DFT results

r2SCAN+rVV10 predicts that triclinic RbTlS4 (P1) has a density of 4.07 g/cm³, an energy above competing phases of 33 meV/atom and a cohesive energy of 3.09 eV/atom. r²SCAN gives hexagonal Y3SnN2 (P63/mmc) a density of 6.13 g/cm³, an energy above competing phases of 51 meV/atom, a cohesive energy of 5.74 eV/atom and a states at Fermi level of 0.20 per eV per atom. r²SCAN gives Au2Al (Pnma) a density of 14.14 g/cm³, an energy above competing phases of 5 meV/atom, a cohesive energy of 3.80 eV/atom and a states at Fermi level of 0.20 per eV per atom. r2SCAN+rVV10 predicts that orthorhombic TiGeTe4 (Cmc21) has a density of 6.17 g/cm³, an energy above competing phases of 8 meV/atom and a cohesive energy of 3.60 eV/atom.